1. an isolated pair of neutral Ti and Lu atoms, lowest electronic state found, relative to the separate atoms: scalar-relativistic ωB97M-V (remark: not checked against measurements) interatomic potential energy U(r) at r = 2.2 Å 0.064 eV